Simulation summary

an isolated pair of neutral Fe and Kr atoms, lowest electronic state found, relative to the separate atoms by scalar-relativistic LDA (remark: not checked against measurements) => interaction potential at an internuclear distance of 1.2 Å 43.94 eV, interaction potential at an internuclear distance of 1.3 Å 28.37 eV, interaction potential at an internuclear distance of 1.4 Å 18.14 eV, interaction potential at an internuclear distance of 1.5 Å 11.53 eV, interaction potential at an internuclear distance of 1.6 Å 7.279 eV, interaction potential at an internuclear distance of 1.8 Å 2.851 eV
an isolated pair of neutral O and Zn atoms, lowest electronic state found, relative to the separate atoms by scalar-relativistic Hartree-Fock (remark: not checked against measurements) => interaction potential at an internuclear distance of 0.9 Å 53.98 eV, interaction potential at an internuclear distance of 1 Å 33.11 eV, interaction potential at an internuclear distance of 1.1 Å 19.95 eV, interaction potential at an internuclear distance of 1.2 Å 11.68 eV, interaction potential at an internuclear distance of 1.3 Å 6.644 eV, interaction potential at an internuclear distance of 1.4 Å 3.648 eV
isolated neutral Ge–Ru atom pair, lowest electronic state found, relative to the separate atoms by scalar-relativistic r²SCAN (remark: not checked against measurements) => interaction potential at an internuclear distance of 0.7 Å 636.8 eV, interaction potential at an internuclear distance of 0.8 Å 385.0 eV, interaction potential at an internuclear distance of 0.9 Å 241.1 eV, interaction potential at an internuclear distance of 1 Å 152.3 eV, interaction potential at an internuclear distance of 1.1 Å 95.92 eV, interaction potential at an internuclear distance of 1.2 Å 59.54 eV
isolated neutral P–Ni atom pair, lowest electronic state found, relative to the separate atoms by scalar-relativistic ωB97M-V (remark: not checked against measurements) => interaction potential at an internuclear distance of 0.2 Å 8010.6 eV, interaction potential at an internuclear distance of 0.25 Å 5046.3 eV, interaction potential at an internuclear distance of 0.3 Å 3295.2 eV, interaction potential at an internuclear distance of 0.35 Å 2230.5 eV, interaction potential at an internuclear distance of 0.4 Å 1548.8 eV, interaction potential at an internuclear distance of 0.45 Å 1105.5 eV